Calculated properties

α-cristobalite SiO2(101) with 4.9 single silanols per nm², surface O atom (bonded to Si, and to Fe of the adsorbate; 0.3 Å below the adsorbate-free surface's top heavy atom) beside the adsorbed product of the step O-Fe(C5H5)* + H2O → O-Fe(OH)* + CpH (earlier: FeCp2 binds at O-H and loses Cp as CpH), coverage 0.61 per nm² by r2SCAN ΔSCF on r2SCAN+rVV10 geometries (remark: its lab check passed, but had no case like this; the product may have lower forms; less sure, as electrons probably drifted into a level that the hole pulls down) → core-level O 1s binding energy (from the vacuum level of the adsorbate-free surface, calibrated to one measured line) 536.30 eV, core-level O 1s binding-energy shift (relative to the substrate's own line) -1.68 eV, final-state (screening) part of the O 1s shift (relative to the substrate's own line) -0.47 eV